First-principles data

transition-state theory on HSE06-D3(BJ)//r²SCAN+rVV10 gives the etch step (*N)2(*NH)TiF + HF(g) → (*N)2TiF2···*NH2 (HF adding across the Ti-N back bond (to *NH); Ti in place of the reacting Si atom) on β-Si3N4(0001) (NH2: 6.0 nm⁻², NH: 6.0 nm⁻²) (simulation box with 1.50 nm² in-plane area) (remark: r2SCAN+rVV10 missed its lab check on barriers) a log10 of the rate of crossing the barrier in s⁻¹ (from the gas at 1 Torr, per free site, 250 °C) of 1.9, a log10 of the rate of crossing the barrier in s⁻¹ (from the gas at 1 Torr, per free site, 600 °C) of 2.3, a log10 of the rate constant of crossing the barrier in s⁻¹ (from the adsorbed state, 25 °C) of 0.0, a log10 of the rate constant of crossing the barrier in s⁻¹ (from the adsorbed state, 250 °C) of 5.5 and a log10 of the rate constant of crossing the barrier in s⁻¹ (from the adsorbed state, 600 °C) of 8.4. transition-state theory on HSE06-D3(BJ)//r²SCAN+rVV10 with a ωB97M-V cluster correction gives the etch step (*C)3Si• + CH3Cl(g) → (*C)3SiCl + CH3(g) (the dangling bond taking Cl from CH3Cl) on H/4H-SiC(0001) at a coverage of one H on every surface Si site (simulation box with 0.98 nm² in-plane area) (remark: r2SCAN+rVV10 missed its lab check on barriers; on the hexagonally stacked one of this polytype's two terraces; semilocal DFT tends to lower or remove radicals' barriers) a log10 of the rate of crossing the barrier in s⁻¹ (from the gas at 1 Torr, per free site, 25 °C) of 2.5, a log10 of the rate of crossing the barrier in s⁻¹ (from the gas at 1 Torr, per free site, 250 °C) of 2.9, a log10 of the rate of crossing the barrier in s⁻¹ (from the gas at 1 Torr, per free site, 600 °C) of 3.3, a log10 of the rate constant of crossing the barrier in s⁻¹ (from the adsorbed state, 25 °C) of 8.5 and a log10 of the rate constant of crossing the barrier in s⁻¹ (from the adsorbed state, 250 °C) of 9.9. transition-state theory on HSE06-D3(BJ)//r²SCAN+rVV10 gives the reaction O-SiH2(SiH3)* + NH3 → O-SiH2(NH2)* + SiH4 (co-reactant's ligand exchange; following O-H* + Si3H8 → O-SiH2(SiH3)* + SiH4; the grafted Si is bonded to one O of the surface) on α-cristobalite SiO2(101) with 4.9 single silanols per nm² (1.63 nm² cell) (remark: r2SCAN+rVV10 missed its lab check on barriers; a higher saddle may lie on the way) a log10 of the rate of crossing the barrier in s⁻¹ (from the gas at 1 Torr, per free site, 100 °C) of -10.0, a log10 of the rate of crossing the barrier in s⁻¹ (from the gas at 1 Torr, per free site, 200 °C) of -7.5, a log10 of the rate of crossing the barrier in s⁻¹ (from the gas at 1 Torr, per free site, 300 °C) of -5.8, a log10 of the rate of crossing the barrier in s⁻¹ (from the gas at 1 Torr, per free site, 400 °C) of -4.7, a log10 of the rate constant of crossing the barrier in s⁻¹ (from the adsorbed state, 100 °C) of -9.2 and a log10 of the rate constant of crossing the barrier in s⁻¹ (from the adsorbed state, 200 °C) of -4.7. transition-state theory on HSE06-D3(BJ)//r²SCAN+rVV10 predicts that the etch step (*Ge)SiH2F + HCl(g) → *GeH + SiH2ClF(g) (HCl breaking the last Si-Ge back bond) on Ge(111), with one H on each top Ge atom (1.25 nm² cell) (remark: r2SCAN+rVV10 missed its lab check on barriers) has a log10 of the rate of crossing the barrier in s⁻¹ (from the gas at 1 Torr, per free site, 25 °C) of -14.4, a log10 of the rate of crossing the barrier in s⁻¹ (from the gas at 1 Torr, per free site, 250 °C) of -7.3, a log10 of the rate of crossing the barrier in s⁻¹ (from the gas at 1 Torr, per free site, 600 °C) of -3.3, a log10 of the rate constant of crossing the barrier in s⁻¹ (from the adsorbed state, 25 °C) of -9.0 and a log10 of the rate constant of crossing the barrier in s⁻¹ (from the adsorbed state, 250 °C) of -0.3. transition-state theory on r²SCAN+rVV10 predicts that the reaction NH2N(CH3)2(g) → NH2* + N(CH3)2* (dissociative adsorption; NH2 goes to the In rest atom and N(CH3)2 to the In adatom) at an adatom and the nearest rest atom (bare In and bare In) on In-adatom-stabilized clean InN(0001)-(2×2) surface (slab model with a 1.30 nm² lateral cell) (remark: this method missed its lab check on barriers; its electronic state is in doubt) has a log10 of the rate of crossing the barrier in s⁻¹ (from the gas at 1 Torr, per free site, 700 °C) of 4.6. transition-state theory on HSE06-D3(BJ)//r²SCAN+rVV10 gives the reaction OH* + H2O2 → OOH* + H2O (surface group's replacement) on hydroxylated anatase TiO2(001), with 4.7 terminal OH per nm² (1.28 nm² cell) (remark: not checked against measurements; a higher saddle may lie on the way; the products lie above the transition state) a log10 of the rate of crossing the barrier in s⁻¹ (from the gas at 1 Torr, per free site, 100 °C) of -0.3, a log10 of the rate of crossing the barrier in s⁻¹ (from the gas at 1 Torr, per free site, 200 °C) of -0.1, a log10 of the rate of crossing the barrier in s⁻¹ (from the gas at 1 Torr, per free site, 300 °C) of 0.1, a log10 of the rate of crossing the barrier in s⁻¹ (from the gas at 1 Torr, per free site, 400 °C) of 0.3, a log10 of the rate constant of crossing the barrier in s⁻¹ (from the adsorbed state, 100 °C) of 1.6 and a log10 of the rate constant of crossing the barrier in s⁻¹ (from the adsorbed state, 200 °C) of 4.0. transition-state theory on RPBE//r²SCAN+rVV10 predicts that the reaction N2H4(g) + C2H5* → N2H3* + C2H6(g) (exchange with a surface group; the molecule's H atom bonds to the surface group's C atom, and the rest of the molecule stays on the surface) at a surface Ga atom on otherwise bare GaN(10-10) (H* on an N next to the site, 1.32 nm² cell) (remark: not checked against measurements) has a log10 of the rate of crossing the barrier in s⁻¹ (from the gas at 1 Torr, per free site, 700 °C) of -1.7, a log10 of the rate of crossing the barrier in s⁻¹ (from the gas at 1 Torr, per free site, 900 °C) of -1.1, a log10 of the rate of crossing the barrier in s⁻¹ (from the gas at 1 Torr, per free site, 1100 °C) of -0.7, a log10 of the rate constant of crossing the barrier in s⁻¹ (from the adsorbed state, 700 °C) of 4.7, a log10 of the rate constant of crossing the barrier in s⁻¹ (from the adsorbed state, 900 °C) of 6.2 and a log10 of the rate constant of crossing the barrier in s⁻¹ (from the adsorbed state, 1100 °C) of 7.3. transition-state theory on r²SCAN+rVV10 gives the etch step NF3(g) → F (on 1 Ga) + NF2 (on 1 P) (NF3 breaking its N-F bond) on bare (110) facet of GaP (periodic surface cell, 1.25 nm² in area) (remark: not checked against measurements) a log10 of the rate of crossing the barrier in s⁻¹ (from the gas at 1 Torr, per free site, 25 °C) of 3.8, a log10 of the rate of crossing the barrier in s⁻¹ (from the gas at 1 Torr, per free site, 250 °C) of 3.2, a log10 of the rate of crossing the barrier in s⁻¹ (from the gas at 1 Torr, per free site, 600 °C) of 3.1, a log10 of the rate constant of crossing the barrier in s⁻¹ (from the adsorbed state, 25 °C) of 10.8, a log10 of the rate constant of crossing the barrier in s⁻¹ (from the adsorbed state, 250 °C) of 11.5 and a log10 of the rate constant of crossing the barrier in s⁻¹ (from the adsorbed state, 600 °C) of 12.0. transition-state theory on HSE06-D3(BJ)//r²SCAN+rVV10 gives the etch step (*Si)SiF3 + HCl(g) → *SiH + SiClF3(g) (HCl breaking the last Si-Si back bond; once the site has reacted with 2 HF) on H-terminated Si(110) (one H per surface Si atom) (simulation box with 1.25 nm² in-plane area) (remark: r2SCAN+rVV10 missed its lab check on barriers; a lower path may exist) a log10 of the rate of crossing the barrier in s⁻¹ (from the gas at 1 Torr, per free site, 25 °C) of -39.9, a log10 of the rate of crossing the barrier in s⁻¹ (from the gas at 1 Torr, per free site, 250 °C) of -21.7, a log10 of the rate of crossing the barrier in s⁻¹ (from the gas at 1 Torr, per free site, 600 °C) of -11.8, a log10 of the rate constant of crossing the barrier in s⁻¹ (from the adsorbed state, 25 °C) of -34.0 and a log10 of the rate constant of crossing the barrier in s⁻¹ (from the adsorbed state, 250 °C) of -14.7. transition-state theory on RPBE//r²SCAN+rVV10 predicts that the ligand transfer F* + HI → I* + HF, which hands I to the added Al atom (originally bonded to 5 F) on alpha-AlF3 (01-12) slab with one surplus AlF3 formula unit on the surface (periodic surface cell, 1.92 nm² in area) (remark: r2SCAN+rVV10 missed its lab check on barriers; the barrier may be largely the molecule's release from another site) has a log10 of the rate of crossing the barrier in s⁻¹ (from the gas at 1 Torr, per free site, 150 °C) of -9.9, a log10 of the rate of crossing the barrier in s⁻¹ (from the gas at 1 Torr, per free site, 250 °C) of -7.6 and a log10 of the rate of crossing the barrier in s⁻¹ (from the gas at 1 Torr, per free site, 350 °C) of -6.0. transition-state theory on HSE06-D3(BJ)//r²SCAN+rVV10 gives the reaction PH3(g) + CH3* → PH2* + CH4(g) (exchange with a surface group; the molecule's H atom bonds to the surface group's C atom, and the rest of the molecule stays on the surface) at a surface In atom at the trench's edge on β2 phase of the otherwise clean InAs(001)-(2×4) surface (H* on an As next to the site, 2.96 nm² cell) (remark: not checked against measurements) a log10 of the rate of crossing the barrier in s⁻¹ (from the gas at 1 Torr, per free site, 400 °C) of -1.1, a log10 of the rate of crossing the barrier in s⁻¹ (from the gas at 1 Torr, per free site, 550 °C) of -0.5, a log10 of the rate of crossing the barrier in s⁻¹ (from the gas at 1 Torr, per free site, 700 °C) of -0.1, a log10 of the rate constant of crossing the barrier in s⁻¹ (from the adsorbed state, 400 °C) of 3.5, a log10 of the rate constant of crossing the barrier in s⁻¹ (from the adsorbed state, 550 °C) of 5.1 and a log10 of the rate constant of crossing the barrier in s⁻¹ (from the adsorbed state, 700 °C) of 6.2. transition-state theory on RPBE//r²SCAN+rVV10 predicts that the ligand transfer F* + GeCl4 → Cl* + GeFCl3, which hands Cl to a top Sc atom (originally bonded to 5 F) on fivefold-coordinated site on ScF3(100) (periodic surface cell, 1.62 nm² in area) (remark: r2SCAN+rVV10 missed its lab check on barriers) has a log10 of the rate of crossing the barrier in s⁻¹ (from the gas at 1 Torr, per free site, 150 °C) of -11.7, a log10 of the rate of crossing the barrier in s⁻¹ (from the gas at 1 Torr, per free site, 250 °C) of -9.5 and a log10 of the rate of crossing the barrier in s⁻¹ (from the gas at 1 Torr, per free site, 350 °C) of -7.9. transition-state theory on rev-vdW-DF2//r²SCAN+rVV10 gives the reaction SiH4 → SiH3* + H* (dissociative adsorption) on bare α-Al2O3(0001) (1.37 nm² cell) (remark: r2SCAN+rVV10 missed its lab check on barriers; other bonds change too) a log10 of the rate of crossing the barrier in s⁻¹ (from the gas at 1 Torr, per free site, 100 °C) of 3.8, a log10 of the rate of crossing the barrier in s⁻¹ (from the gas at 1 Torr, per free site, 200 °C) of 3.4, a log10 of the rate of crossing the barrier in s⁻¹ (from the gas at 1 Torr, per free site, 300 °C) of 3.2, a log10 of the rate of crossing the barrier in s⁻¹ (from the gas at 1 Torr, per free site, 400 °C) of 3.0, a log10 of the rate constant of crossing the barrier in s⁻¹ (from the adsorbed state, 100 °C) of 7.7 and a log10 of the rate constant of crossing the barrier in s⁻¹ (from the adsorbed state, 200 °C) of 8.5. transition-state theory on RPBE//r²SCAN+rVV10 gives the etch step CH2F2(g) → CH2F (on 1 P) + F (on 1 In) (CH2F2 breaking its C-F bond) on bare (110) facet of InP (periodic surface cell, 1.47 nm² in area) (remark: not checked against measurements) a log10 of the rate of crossing the barrier in s⁻¹ (from the gas at 1 Torr, per free site, 25 °C) of -17.6, a log10 of the rate of crossing the barrier in s⁻¹ (from the gas at 1 Torr, per free site, 250 °C) of -9.3 and a log10 of the rate of crossing the barrier in s⁻¹ (from the gas at 1 Torr, per free site, 600 °C) of -4.7. transition-state theory on HSE06-D3(BJ)//r²SCAN+rVV10 gives the etch step (*GeH)(*Si)2Si(OH) + HF(g) → (*GeH)(*Si)SiF(OH) + *SiH (HF breaking the Si-Si back bond) on OH/H-terminated Si0.5Ge0.5(100) (OH on dimer Si, H on dimer Ge, on alternate sides of the row) (initial Si coordination: O at 1.66, Si at 2.35, Si at 2.37, Ge at 2.47 Å, lateral cell area 1.22 nm²) (remark: r2SCAN+rVV10 missed its lab check on barriers; one random arrangement of the alloy) a log10 of the rate of crossing the barrier in s⁻¹ (from the gas at 1 Torr, per free site, 25 °C) of -17.0, a log10 of the rate of crossing the barrier in s⁻¹ (from the gas at 1 Torr, per free site, 250 °C) of -8.5, a log10 of the rate of crossing the barrier in s⁻¹ (from the gas at 1 Torr, per free site, 600 °C) of -3.9, a log10 of the rate constant of crossing the barrier in s⁻¹ (from the adsorbed state, 25 °C) of -16.9, a log10 of the rate constant of crossing the barrier in s⁻¹ (from the adsorbed state, 250 °C) of -4.2 and a log10 of the rate constant of crossing the barrier in s⁻¹ (from the adsorbed state, 600 °C) of 2.6. transition-state theory on rev-vdW-DF2//r²SCAN+rVV10 predicts that the reaction H2O(g) → OH* + H* (dissociative adsorption) at the two atoms of one dimer (bare C and bare C) on diamond(001)-2x1, H-covered except at the site (slab model with a 1.01 nm² lateral cell) (remark: r2SCAN+rVV10 missed its lab check on barriers) has a log10 of the rate of crossing the barrier in s⁻¹ (from the gas at 1 Torr, per free site, 700 °C) of -0.8, a log10 of the rate of crossing the barrier in s⁻¹ (from the gas at 1 Torr, per free site, 900 °C) of -0.2, a log10 of the rate of crossing the barrier in s⁻¹ (from the gas at 1 Torr, per free site, 1100 °C) of 0.2 and a log10 of the rate constant of crossing the barrier in s⁻¹ (from the adsorbed state, 700 °C) of 6.4. transition-state theory on rev-vdW-DF2//r²SCAN+rVV10 gives the reaction O-Ti(OiPr)3* + H2O → O-Ti(OH)(OiPr)2* + iPrOH (co-reactant's ligand exchange; following O-H* + Ti(OiPr)4 → O-Ti(OiPr)3* + iPrOH; the grafted Ti is bonded to two O of the surface) on hydroxylated monoclinic-phase ZrO2(-111) at 4.5 bridging OH per nm² (simulation box cross-sectional area: 1.33 nm2) (remark: r2SCAN+rVV10 missed its lab check on barriers; the products lie above the transition state) a log10 of the rate of crossing the barrier in s⁻¹ (from the gas at 1 Torr, per free site, 100 °C) of -1.3, a log10 of the rate of crossing the barrier in s⁻¹ (from the gas at 1 Torr, per free site, 200 °C) of -0.6, a log10 of the rate of crossing the barrier in s⁻¹ (from the gas at 1 Torr, per free site, 300 °C) of -0.1, a log10 of the rate of crossing the barrier in s⁻¹ (from the gas at 1 Torr, per free site, 400 °C) of 0.2, a log10 of the rate constant of crossing the barrier in s⁻¹ (from the adsorbed state, 100 °C) of 2.0 and a log10 of the rate constant of crossing the barrier in s⁻¹ (from the adsorbed state, 200 °C) of 4.0. transition-state theory on r²SCAN+rVV10 gives the reaction O-H* + GaMe3 → O-GaMe2* + CH4 (first ligand exchange) on hydroxylated monoclinic HfO2(-111), with 2.3 terminal OH and 2.3 bridging OH per nm² (simulation box cross-sectional area: 1.31 nm2) (remark: this method missed its lab check on barriers; other bonds change too) a log10 of the rate of crossing the barrier in s⁻¹ (from the gas at 1 Torr, per free site, 400 °C) of 4.6, a log10 of the rate constant of crossing the barrier in s⁻¹ (from the adsorbed state, 100 °C) of 4.7, a log10 of the rate constant of crossing the barrier in s⁻¹ (from the adsorbed state, 200 °C) of 6.7, a log10 of the rate constant of crossing the barrier in s⁻¹ (from the adsorbed state, 300 °C) of 7.9 and a log10 of the rate constant of crossing the barrier in s⁻¹ (from the adsorbed state, 400 °C) of 8.8. transition-state theory on HSE06-D3(BJ)//r²SCAN+rVV10 predicts that the ligand transfer F* + PCl3 → Cl* + PFCl2, which hands Cl to a top Zn atom (originally bonded to 4 F and 1 O) on fluorinated wurtzite ZnO(10-10), with 11.9 F per nm² (1.34 nm² cell) (remark: r2SCAN+rVV10 missed its lab check on barriers; a higher saddle may lie on the way; the barrier may be largely the molecule's release from another site; the surface is metastable, as it has a lower form) has a log10 of the rate of crossing the barrier in s⁻¹ (from the gas at 1 Torr, per free site, 150 °C) of 0.3, a log10 of the rate of crossing the barrier in s⁻¹ (from the gas at 1 Torr, per free site, 250 °C) of 0.3, a log10 of the rate of crossing the barrier in s⁻¹ (from the gas at 1 Torr, per free site, 350 °C) of 0.4, a log10 of the rate constant of crossing the barrier in s⁻¹ (from the adsorbed state, 150 °C) of 5.4, a log10 of the rate constant of crossing the barrier in s⁻¹ (from the adsorbed state, 250 °C) of 6.7 and a log10 of the rate constant of crossing the barrier in s⁻¹ (from the adsorbed state, 350 °C) of 7.6. transition-state theory on ωB97M-V//r²SCAN+rVV10 predicts that the ligand transfer F* + HI → I* + HF, which hands I to a top La atom (originally bonded to 9 F) on LaF3(0001) (1.33 nm² cell) (remark: r2SCAN+rVV10 missed its lab check on barriers; a higher saddle may lie on the way; a lower path may exist; other bonds change too; the products lie above the transition state; the saddle may be that of another motion) has a log10 of the rate of crossing the barrier in s⁻¹ (from the gas at 1 Torr, per free site, 150 °C) of 4.5, a log10 of the rate of crossing the barrier in s⁻¹ (from the gas at 1 Torr, per free site, 250 °C) of 4.0, a log10 of the rate of crossing the barrier in s⁻¹ (from the gas at 1 Torr, per free site, 350 °C) of 3.7, a log10 of the rate constant of crossing the barrier in s⁻¹ (from the adsorbed state, 150 °C) of 11.9, a log10 of the rate constant of crossing the barrier in s⁻¹ (from the adsorbed state, 250 °C) of 11.9 and a log10 of the rate constant of crossing the barrier in s⁻¹ (from the adsorbed state, 350 °C) of 12.0. transition-state theory on rev-vdW-DF2//r²SCAN+rVV10 predicts that the etch step *InF3 + HF(g) → *InF3-F + H (on 1 O) (HF splitting its H-F bond) on fluorinated bixbyite In2O3(111), with 10.1 F per nm² (at a site with one In that starts bonded to O at 2.09, O at 2.17, O at 2.29, F at 2.11, F at 2.16 and F at 2.24 Å, 1.78 nm² cell) (remark: not checked against measurements; a barrierless path may exist; a higher saddle may lie on the way; a lower path may exist; a surface atom is also pulled from its site; the surface has many forms, and lower ones may exist) has a log10 of the rate of crossing the barrier in s⁻¹ (from the gas at 1 Torr, per free site, 250 °C) of -1.3, a log10 of the rate of crossing the barrier in s⁻¹ (from the gas at 1 Torr, per free site, 600 °C) of 0.3, a log10 of the rate constant of crossing the barrier in s⁻¹ (from the adsorbed state, 25 °C) of -7.4, a log10 of the rate constant of crossing the barrier in s⁻¹ (from the adsorbed state, 250 °C) of 1.5 and a log10 of the rate constant of crossing the barrier in s⁻¹ (from the adsorbed state, 600 °C) of 6.2. transition-state theory on ωB97M-V//r²SCAN+rVV10 gives the reaction PH3(g) → PH2* + H* (dissociative adsorption; PH2 goes to the Ga atom and H to the As atom) at two bonded surface atoms (bare Ga and bare As) on clean (110) surface of GaAs strained in-plane by −1.5% (slab model with a 1.31 nm² lateral cell) (remark: r2SCAN+rVV10 missed its lab check on barriers) a log10 of the rate of crossing the barrier in s⁻¹ (from the gas at 1 Torr, per free site, 400 °C) of -4.8, a log10 of the rate of crossing the barrier in s⁻¹ (from the gas at 1 Torr, per free site, 550 °C) of -3.5, a log10 of the rate of crossing the barrier in s⁻¹ (from the gas at 1 Torr, per free site, 700 °C) of -2.5, a log10 of the rate constant of crossing the barrier in s⁻¹ (from the adsorbed state, 400 °C) of 0.2, a log10 of the rate constant of crossing the barrier in s⁻¹ (from the adsorbed state, 550 °C) of 2.4 and a log10 of the rate constant of crossing the barrier in s⁻¹ (from the adsorbed state, 700 °C) of 4.0. transition-state theory on RPBE//r²SCAN+rVV10 predicts that the ligand transfer F* + Hacac → acac* + HF, which hands acac to a top Ba atom (originally bonded to 7 F) on BaF2 surface with (111) orientation (periodic surface cell, 1.48 nm² in area) (remark: r2SCAN+rVV10 missed its lab check on barriers; a lower path may exist; the products lie above the transition state) has a log10 of the rate of crossing the barrier in s⁻¹ (from the gas at 1 Torr, per free site, 150 °C) of -12.0, a log10 of the rate of crossing the barrier in s⁻¹ (from the gas at 1 Torr, per free site, 250 °C) of -9.5 and a log10 of the rate of crossing the barrier in s⁻¹ (from the gas at 1 Torr, per free site, 350 °C) of -7.8. transition-state theory on rev-vdW-DF2//r²SCAN+rVV10 predicts that the ligand transfer F* + Zn(CH3)2 → CH3* + ZnF(CH3), which hands CH3 to a top Hf atom (originally bonded to 6 F) on amorphous HfF4 model (periodic surface cell, 1.39 nm² in area) (remark: r2SCAN+rVV10 missed its lab check on barriers; one site of one small amorphous model; the products lie above the transition state) has a log10 of the rate of crossing the barrier in s⁻¹ (from the gas at 1 Torr, per free site, 150 °C) of 2.6, a log10 of the rate of crossing the barrier in s⁻¹ (from the gas at 1 Torr, per free site, 250 °C) of 2.2, a log10 of the rate of crossing the barrier in s⁻¹ (from the gas at 1 Torr, per free site, 350 °C) of 2.0, a log10 of the rate constant of crossing the barrier in s⁻¹ (from the start of the path, 150 °C) of 11.3, a log10 of the rate constant of crossing the barrier in s⁻¹ (from the start of the path, 250 °C) of 11.5 and a log10 of the rate constant of crossing the barrier in s⁻¹ (from the start of the path, 350 °C) of 11.7. transition-state theory on rev-vdW-DF2//r²SCAN+rVV10 predicts that the ligand transfer F* + SOCl2 → Cl* + SOFCl, which hands Cl to a top Li atom (originally bonded to 5 F) on LiF(100) (1.18 nm² cell) (remark: r2SCAN+rVV10 missed its lab check on barriers; a lower path may exist) has a log10 of the rate of crossing the barrier in s⁻¹ (from the gas at 1 Torr, per free site, 150 °C) of -10.1, a log10 of the rate of crossing the barrier in s⁻¹ (from the gas at 1 Torr, per free site, 250 °C) of -8.1, a log10 of the rate of crossing the barrier in s⁻¹ (from the gas at 1 Torr, per free site, 350 °C) of -6.7, a log10 of the rate constant of crossing the barrier in s⁻¹ (from the adsorbed state, 150 °C) of -1.5, a log10 of the rate constant of crossing the barrier in s⁻¹ (from the adsorbed state, 250 °C) of 1.1 and a log10 of the rate constant of crossing the barrier in s⁻¹ (from the adsorbed state, 350 °C) of 2.8.